According to LDA, 4H-silicon carbide in #186 (initialized in the P63mc phase) (remark: doubtful: it includes the strain energy of another functional's geometry) has a total-energy difference E − E_P3m1 of -1.10 meV atom⁻¹.